Simulation summary

Task: estimate the r2SCAN+SOC result for a TaV5W6(001) slab (space group #71) (slab thickness = 13.0 Å).
Answer: computed VBM–CBM gap 0.00 eV

Task: estimate the HSE06 hybrid DFT result for a CuGa2AsSe2(110) slab (space group #36) (slab thickness = 11.9 Å).
Answer: E_vac − E_VBM 5.18 eV